r2SCAN gives an In atom (bonded to 5 O at 2.09 to 2.22 Å) in amorphous InGaZnO4 generated with a cooling rate of 3 K/ps (no defects, quench #7) (remark: such values missed their lab check, which had only other elements; a learned potential made the glass) a quadrupole coupling C_Q of ¹¹⁵In of 130 MHz and a field-gradient asymmetry η of 0.38.
r2SCAN+rVV10 gives the reaction O-H* + SiMe2(NMe2)2 → O-SiMe2(NMe2)* + HNMe2 (SiMe2(NMe2)2 = bis(dimethylamino)dimethylsilane) on amorphous TiO2 surface bearing 4.1 OH groups per nm² (surface cell area 1.46 nm²) (remark: one patch of a glass that a learned potential made) a length of the new Si-O bond in the product of 1.65 Å.
RPBE predicts that O diffusion along the Σ13 (31-40)[0001] symmetric tilt grain boundary in hcp Ru (remark: the same calculation in r2SCAN missed its lab check) has a segregation energy from its most stable site in bulk Ru (negative if bound) of -1.72 eV.
r2SCAN+rVV10//rev-vdW-DF2 gives the reaction 31 Ni(CH2CHCH2)Cp(g) + 12 SiCl4(g) + 55 H2(g) → Ni31Si12(s) + 31 CpH(g) + 31 CH3CHCH2(g) + 48 HCl(g) (remark: this method missed its lab check, putting depositions too far uphill) an electronic reaction energy of -12.85 eV, a reaction free energy with each gas at 1 bar (200 °C) of -23.88 eV, a reaction free energy with each gas at 1 bar (300 °C) of -27.22 eV and a reaction free energy with each gas at 1 bar (400 °C) of -30.32 eV.
rev-vdW-DF2 gives the reaction Ni(CH3C(CH2)CH3)(tmeda)Cl* → Ni(tmeda)Cl* + CH3C(CH2)CH3* on Al/Ni-terminated NiAl(110) (tmeda: tetramethylethylenediamine) (remark: this method puts whole depositions too far uphill) a reaction energy (each species adsorbed separately) of -1.10 eV.
optB88-vdW//rev-vdW-DF2 predicts that the reaction SiH3N(C(CH3)(NCH(CH3)2))(CH(CH3)2)* → iPr-amd* + SiH3* on Co/Si-terminated CoSi(100) (iPr-amd: N,N'-diisopropylacetamidinate) (remark: the same calculation in rev-vdW-DF2 missed its lab check; a lower path, on which other bonds change too, may exist; it probably has a faster way to split) has an activation barrier from the adsorbed reactant of 1.65 eV and an energy of the transition state relative to the gas-phase reactant of -0.86 eV.
rev-vdW-DF2 gives the cyclo-CH(O)CHCHCHCHCH adsorption structure on Ir(111) a shortest bond from adsorbate O to surface Ir of 1.99 Å, a shortest bond from adsorbate C to surface Ir of 2.15 Å, a O-C bond length within the adsorbate of 1.41 Å and a longest C-C bond length within the adsorbate of 1.52 Å.
ωB97X-D3(BJ) gives the transition state of the gas-phase silylation Al(CH3)2Cl + SiH2Cl2 → Al(SiHCl2)(CH3)2 + HCl (singlet path) a magnitude of the imaginary frequency of 369 cm-1 and a total Hirshfeld charge on the first reactant's atoms of 0.03 e.
r2SCAN gives O2 as a molecular interstitial in an amorphous oxide with cation composition In:Ga = 1:2 (charge -1, as a superoxide ion, with O bonded to In at 2.49 Å, and O bonded to Ga at 2.02 Å) (remark: a learned potential made the glass) a O-O bond length of 1.317 Å, a highest harmonic wavenumber of the defect's atoms, with the host held of 1195 cm-1 and a mean Bader charge of that O of -0.39 e.
a collision-limit estimate on r2SCAN-D4//PBE0-D3(BJ) predicts that the gas-phase reaction InH3(NHMe2) → InH3 + HNMe2 (remark: not checked against measurements) has a log10 of an upper bound on the high-pressure rate constant in s⁻¹ (200 °C) of 7.0, a log10 of an upper bound on the high-pressure rate constant in s⁻¹ (300 °C) of 8.7 and a log10 of an upper bound on the high-pressure rate constant in s⁻¹ (400 °C) of 9.9.
CCSD(T)//ωB97X-D3(BJ) gives the polar dissociation of an isolated SiOClBr molecule to SiOBr⁺ and Cl⁻ by electron impact (remark: not checked against measurements) a thermochemical threshold energy at 0 K of 9.72 eV.
HSE06-D3(BJ)//r2SCAN+rVV10 with a ωB97M-V cluster correction predicts that the etch step (*O)3Si(CH3) + HF(g) + H2O(g) → (*O)2SiF(CH3) + *OH + H2O(g) (HF breaking the Si-O back bond, with H2O as the proton's relay) on amorphous SiO2 with a surface Si-CH3 density of 4.1 nm⁻² (initial coordination shell of the reacting Si: 3 O at 1.61, 1.64 and 1.66 Å plus 1 C at 1.84 Å, scissile bond 1.66 Å, supercell area 1.45 nm²) (remark: r2SCAN+rVV10 missed its lab check on barriers; may include the release of crowding strain; one patch of a glass that a learned potential made; one site of one small amorphous model) has an activation barrier (from the adsorbed state) of 1.13 eV, a transition-state energy (relative to the separated reactants) of 0.10 eV and a reverse barrier (from the adsorbed products) of 2.29 eV.